First-principles data

We ran r2SCAN+rVV10 on C16H16N6O8 (C2, no. 5) and found that its energy separation between the two highest valence bands is 0.15 eV. When NaAc2NbO6 (P21/c) is calculated with r2SCAN, the energy separation between the two highest valence bands is 0.00 eV. We ran r2SCAN on Cs2Bi2Ga2O7 (P-3m1) and found that its energy separation between the two highest valence bands is 0.00 eV. We ran r2SCAN+rVV10 on Y3Rb4SbS8 (R-3m, no. 166) and found that its energy separation between the two highest valence bands is 0.92 eV. When C10H10N2O4 (P-1, no. 2) is calculated with r2SCAN+rVV10, the energy separation between the two highest valence bands is 0.01 eV. We ran r2SCAN+rVV10 on C7H8IN (P212121, no. 19) and found that its energy separation between the two highest valence bands is 0.00 eV. When TlNaK2As2 (Ibam, no. 72) is calculated with r2SCAN+rVV10, the energy separation between the two highest valence bands is 0.10 eV. We ran r2SCAN on ULi4K2O6 (P-3m1, no. 164) and found that its energy separation between the two highest valence bands is 0.00 eV. When PtCs2H4 (P42/mnm, no. 136) is calculated with r2SCAN, the energy separation between the two highest valence bands is 0.00 eV. When InScLi2O4 (P2/m, no. 10) is calculated with r2SCAN, the energy separation between the two highest valence bands is 0.00 eV. We ran r2SCAN+rVV10 on LaKCs2Cl6 (P21/c, no. 14) and found that its energy separation between the two highest valence bands is 0.00 eV. When TaDy3O7 (C2221, no. 20) is calculated with r2SCAN, the energy separation between the two highest valence bands is 0.06 eV. We ran r2SCAN+rVV10 on HgFr2Cl2F2 (I4/mmm, no. 139) and found that its energy separation between the two highest valence bands is 0.44 eV. When C12H10ClFN2O2 (P-1) is calculated with r2SCAN+rVV10, the energy separation between the two highest valence bands is 0.03 eV. We ran r2SCAN+rVV10 on InYTe2 (P2/m, no. 10) and found that its energy separation between the two highest valence bands is 0.51 eV. We ran r2SCAN+rVV10 on BiK2Cs4P (P-6m2, no. 187) and found that its energy separation between the two highest valence bands is 0.04 eV. When IrCuS2 (C2/m, no. 12) is calculated with r2SCAN, the energy separation between the two highest valence bands is 0.36 eV. We ran r2SCAN+rVV10 on BaCuTaS4 (P21/m) and found that its energy separation between the two highest valence bands is 0.21 eV. When KRaSiO4H (P21, no. 4) is calculated with r2SCAN, the energy separation between the two highest valence bands is 0.00 eV. We ran r2SCAN on K2Mg(SeO3)2 (R-3m) and found that its energy separation between the two highest valence bands is 0.20 eV. When K2CsBr3 (P-3m1, no. 164) is calculated with r2SCAN+rVV10, the energy separation between the two highest valence bands is 0.00 eV. We ran r2SCAN+rVV10 on Ga4Sb3As (I-42m, no. 121) and found that its energy separation between the two highest valence bands is 0.00 eV. We ran r2SCAN+rVV10 on Hg2Cs3Cl2F5 (I4/mmm, no. 139) and found that its energy separation between the two highest valence bands is 0.31 eV. We ran r2SCAN on Ba2NF (Fd-3m, no. 227) and found that its energy separation between the two highest valence bands is 0.00 eV. We ran r2SCAN on VCsN2 (Fd-3m, no. 227) and found that its energy separation between the two highest valence bands is 0.00 eV. We ran r2SCAN+rVV10 on TbLa2Cs3S6 (C2/m, no. 12) and found that its energy separation between the two highest valence bands is 0.00 eV. When NaCl-type LaN is calculated with r2SCAN, the energy separation between the two highest valence bands is 0.11 eV. When PbO (P63mc, no. 186) is calculated with r2SCAN+rVV10, the energy separation between the two highest valence bands is 0.68 eV. We ran r2SCAN on Pb2NaIO6 (Fm-3m, no. 225) and found that its energy separation between the two highest valence bands is 0.00 eV. When Mg3AsN (P4/mbm) is calculated with r2SCAN, the energy separation between the two highest valence bands is 0.00 eV. We ran r2SCAN+rVV10 on Sn2SeBrCl (P2/c) and found that its energy separation between the two highest valence bands is 1.10 eV. When C8H5BrN4 (P21/c, no. 14) is calculated with r2SCAN+rVV10, the energy separation between the two highest valence bands is 0.00 eV.